Computed values

1. gaseous BMeF, name: fluoro(methyl)boron: binary-encounter-Bethe (BEB) theory on Hartree-Fock orbitals with an ωB97M-V threshold (remark: not checked against measurements) peak electron-impact total ionization cross section (TICS) 5.59 Å², position of the maximum in the electron ionisation cross-section 83 eV
2. gaseous NFBr2, name: dibromofluoroamine: binary-encounter-Bethe (BEB) theory on Hartree-Fock orbitals with an ωB97M-V threshold (remark: not checked against measurements) peak electron-impact total ionization cross section (TICS) 9.78 Å², position of the maximum in the electron ionisation cross-section 76 eV
3. gaseous IrBr(CO)2, name: bromodicarbonyliridium: binary-encounter-Bethe (BEB) theory on Hartree-Fock orbitals with an ωB97M-V threshold (remark: not checked against measurements; Hartree-Fock's electronic state may differ from DFT's) peak electron-impact total ionization cross section (TICS) 13.8 Å², position of the maximum in the electron ionisation cross-section 80 eV
4. gaseous MoO2(Me-amd), name: (N,N'-dimethylacetamidinato)dioxomolybdenum: binary-encounter-Bethe (BEB) theory on Hartree-Fock orbitals with an ωB97M-V threshold (remark: not checked against measurements; Hartree-Fock's electronic state may differ from DFT's) peak electron-impact total ionization cross section (TICS) 19.7 Å², position of the maximum in the electron ionisation cross-section 85 eV
5. gaseous SnMe(OH)2, name: dihydroxo(methyl)tin: binary-encounter-Bethe (BEB) theory on Hartree-Fock orbitals with an ωB97M-V threshold (remark: not checked against measurements) peak electron-impact total ionization cross section (TICS) 9.98 Å², position of the maximum in the electron ionisation cross-section 78 eV
6. gaseous W(CO)2, name: dicarbonyltungsten: binary-encounter-Bethe (BEB) theory on Hartree-Fock orbitals with an ωB97M-V threshold (remark: not checked against measurements; Hartree-Fock's electronic state may differ from DFT's) peak electron-impact total ionization cross section (TICS) 11.6 Å², position of the maximum in the electron ionisation cross-section 76 eV
7. gaseous tBu-amd, name: the neutral radical of the N,N'-di-tert-butylacetamidinato ligand: binary-encounter-Bethe (BEB) theory on Hartree-Fock orbitals with an ωB97M-V threshold peak electron-impact total ionization cross section (TICS) 28.5 Å²
8. gaseous SiH2(OEt), name: ethoxodihydridosilicon: binary-encounter-Bethe (BEB) theory on Hartree-Fock orbitals with an ωB97M-V threshold (remark: not checked against measurements) peak electron-impact total ionization cross section (TICS) 10.5 Å², position of the maximum in the electron ionisation cross-section 74 eV
9. gaseous BrF5, name: bromine pentafluoride: binary-encounter-Bethe (BEB) theory on Hartree-Fock orbitals with an ωB97M-V threshold (remark: not checked against measurements) peak electron-impact total ionization cross section (TICS) 7.46 Å², position of the maximum in the electron ionisation cross-section 124 eV
10. gaseous AuMe, name: methylgold: binary-encounter-Bethe (BEB) theory on Hartree-Fock orbitals with an ωB97M-V threshold (remark: not checked against measurements; Hartree-Fock's electronic state may differ from DFT's) peak electron-impact total ionization cross section (TICS) 9.20 Å², position of the maximum in the electron ionisation cross-section 74 eV
11. gaseous Mo(allyl)(CO)2, name: (allyl)dicarbonylmolybdenum: binary-encounter-Bethe (BEB) theory on Hartree-Fock orbitals with an ωB97M-V threshold (remark: not checked against measurements; Hartree-Fock's electronic state may differ from DFT's; a ground state's spin is unsure) peak electron-impact total ionization cross section (TICS) 18.2 Å², position of the maximum in the electron ionisation cross-section 78 eV
12. gaseous SiMe2(OEt)2, name: diethoxydimethylsilane: binary-encounter-Bethe (BEB) theory on Hartree-Fock orbitals with an ωB97M-V threshold (remark: not checked against measurements) peak electron-impact total ionization cross section (TICS) 21.8 Å², position of the maximum in the electron ionisation cross-section 80 eV
13. gaseous Nb(OMe), name: methoxoniobium: binary-encounter-Bethe (BEB) theory on Hartree-Fock orbitals with an ωB97M-V threshold (remark: not checked against measurements; Hartree-Fock's electronic state may differ from DFT's) peak electron-impact total ionization cross section (TICS) 10.4 Å², position of the maximum in the electron ionisation cross-section 68 eV
14. gaseous GaBr3(OMe2), name: tribromo(dimethyl ether)gallium: binary-encounter-Bethe (BEB) theory on Hartree-Fock orbitals with an ωB97M-V threshold (remark: not checked against measurements) peak electron-impact total ionization cross section (TICS) 20.8 Å², position of the maximum in the electron ionisation cross-section 70 eV
15. gaseous MoF5(NHtBu), name: (tert-butylamido)pentafluoromolybdenum: binary-encounter-Bethe (BEB) theory on Hartree-Fock orbitals with an ωB97M-V threshold (remark: not checked against measurements; Hartree-Fock's electronic state may differ from DFT's) peak electron-impact total ionization cross section (TICS) 18.9 Å², position of the maximum in the electron ionisation cross-section 100 eV
16. gaseous BrCl, name: bromine monochloride: binary-encounter-Bethe (BEB) theory on Hartree-Fock orbitals with an ωB97M-V threshold (remark: not checked against measurements) peak electron-impact total ionization cross section (TICS) 7.17 Å², position of the maximum in the electron ionisation cross-section 66 eV
17. gaseous SnF4(OH2), name: aquatetrafluorotin: binary-encounter-Bethe (BEB) theory on Hartree-Fock orbitals with an ωB97M-V threshold (remark: not checked against measurements; its ionization threshold is unsure) peak electron-impact total ionization cross section (TICS) 8.43 Å², position of the maximum in the electron ionisation cross-section 114 eV
18. gaseous TaCl4(OSiH3), name: tetrachloro(siloxo)tantalum: binary-encounter-Bethe (BEB) theory on Hartree-Fock orbitals with an ωB97M-V threshold (remark: not checked against measurements; Hartree-Fock's electronic state may differ from DFT's) peak electron-impact total ionization cross section (TICS) 20.3 Å², position of the maximum in the electron ionisation cross-section 74 eV
19. gaseous TiCl4, name: titanium tetrachloride: binary-encounter-Bethe (BEB) theory on Hartree-Fock orbitals with an ωB97M-V threshold (remark: not checked against measurements; Hartree-Fock's electronic state may differ from DFT's) peak electron-impact total ionization cross section (TICS) 14.7 Å², position of the maximum in the electron ionisation cross-section 73 eV
20. gaseous MoCl4(NEtMe), name: tetrachloro(ethylmethylamido)molybdenum: binary-encounter-Bethe (BEB) theory on Hartree-Fock orbitals with an ωB97M-V threshold (remark: not checked against measurements; its ionization threshold is unsure; Hartree-Fock's electronic state may differ from DFT's) peak electron-impact total ionization cross section (TICS) 25.7 Å², position of the maximum in the electron ionisation cross-section 74 eV
21. gaseous InMe(NEtMe), name: (ethylmethylamido)(methyl)indium: binary-encounter-Bethe (BEB) theory on Hartree-Fock orbitals with an ωB97M-V threshold (remark: not checked against measurements) peak electron-impact total ionization cross section (TICS) 17.8 Å², position of the maximum in the electron ionisation cross-section 74 eV
22. gaseous VCl3(NMe2), name: trichloro(dimethylamido)vanadium: binary-encounter-Bethe (BEB) theory on Hartree-Fock orbitals with an ωB97M-V threshold (remark: not checked against measurements; its ionization threshold is unsure; Hartree-Fock's electronic state may differ from DFT's) peak electron-impact total ionization cross section (TICS) 19.3 Å², position of the maximum in the electron ionisation cross-section 75 eV
23. gaseous TeH(NHMe), name: hydrido(methylamido)tellurium: binary-encounter-Bethe (BEB) theory on Hartree-Fock orbitals with an ωB97M-V threshold (remark: not checked against measurements) peak electron-impact total ionization cross section (TICS) 10.6 Å², position of the maximum in the electron ionisation cross-section 64 eV
24. gaseous Co(CO)(NO)(CNMe), name: carbonyl(methyl isocyanide)(nitrosyl)cobalt: binary-encounter-Bethe (BEB) theory on Hartree-Fock orbitals with an ωB97M-V threshold (remark: not checked against measurements; its ionization threshold is unsure; Hartree-Fock's electronic state may differ from DFT's; spin-contaminated) peak electron-impact total ionization cross section (TICS) 13.5 Å², position of the maximum in the electron ionisation cross-section 97 eV
25. gaseous BMe2(NMe3), name: dimethyl(trimethylamine)boron: binary-encounter-Bethe (BEB) theory on Hartree-Fock orbitals with an ωB97M-V threshold (remark: not checked against measurements) peak electron-impact total ionization cross section (TICS) 19.4 Å², position of the maximum in the electron ionisation cross-section 71 eV
26. gaseous MoFCl3, name: trichlorofluoromolybdenum: binary-encounter-Bethe (BEB) theory on Hartree-Fock orbitals with an ωB97M-V threshold (remark: not checked against measurements; Hartree-Fock's electronic state may differ from DFT's) peak electron-impact total ionization cross section (TICS) 13.5 Å², position of the maximum in the electron ionisation cross-section 79 eV
27. gaseous AsBr2, name: arsenic dibromide: binary-encounter-Bethe (BEB) theory on Hartree-Fock orbitals with an ωB97M-V threshold (remark: not checked against measurements) peak electron-impact total ionization cross section (TICS) 11.7 Å², position of the maximum in the electron ionisation cross-section 60 eV
28. gaseous As(O)H, name: hydridooxoarsenic: binary-encounter-Bethe (BEB) theory on Hartree-Fock orbitals with an ωB97M-V threshold (remark: not checked against measurements) peak electron-impact total ionization cross section (TICS) 5.34 Å², position of the maximum in the electron ionisation cross-section 74 eV
29. gaseous SiF3(NHtBu), name: (tert-butylamino)trifluorosilane: binary-encounter-Bethe (BEB) theory on Hartree-Fock orbitals with an ωB97M-V threshold (remark: not checked against measurements) peak electron-impact total ionization cross section (TICS) 16.5 Å², position of the maximum in the electron ionisation cross-section 90 eV
30. gaseous GePhCl3, name: trichloro(phenyl)germane: binary-encounter-Bethe (BEB) theory on Hartree-Fock orbitals with an ωB97M-V threshold (remark: not checked against measurements) peak electron-impact total ionization cross section (TICS) 23.3 Å², position of the maximum in the electron ionisation cross-section 73 eV
31. gaseous CoCl2(OMe2), name: dichloro(dimethyl ether)cobalt: binary-encounter-Bethe (BEB) theory on Hartree-Fock orbitals with an ωB97M-V threshold (remark: not checked against measurements; Hartree-Fock's electronic state may differ from DFT's) peak electron-impact total ionization cross section (TICS) 15.8 Å², position of the maximum in the electron ionisation cross-section 80 eV
32. gaseous AlF2Br, name: bromodifluoroaluminium: binary-encounter-Bethe (BEB) theory on Hartree-Fock orbitals with an ωB97M-V threshold (remark: not checked against measurements) peak electron-impact total ionization cross section (TICS) 7.48 Å², position of the maximum in the electron ionisation cross-section 82 eV